First-principles data

## MnAgAl2 (P4/mmm)
vdW-DF2 results
mean density of states in a window of roughly ±0.4 eV centred on E<sub>F</sub>: 0.492 states/eV per atom
degree of spin polarisation around E<sub>F</sub>: -19.19 %
maximum local spin moment: 2.124 μ_B

## hexagonal Hf<sub>4</sub>ZnGeC<sub>2</sub> (#187), Ta on the Hf site (site 2 of 2), 1 in every 16 substituted
DFT (r2SCAN) results
mean density of states in a window of roughly ±0.4 eV centred on E<sub>F</sub>: 0.356 states/eV per atom